{"compound": "RbSO₂F (rubidium fluorosulfite)", "space_group": "P2₁/m, #11", "method": "r2SCAN", "density [g/cm³]": 2.92, "energy above competing phases [meV/atom]": 53, "cohesive energy [eV/atom]": 3.97}